Simulation summary

compound  space group  method  remark  enthalpy of mixing ΔH_mix from the P6/mmm end members BaLaAu4 and SrLaAu4 [meV/atom]
BaSrLa2Au8  Immm  vdW-DF  doubtful: it includes the strain energy of another functional's geometry  2.688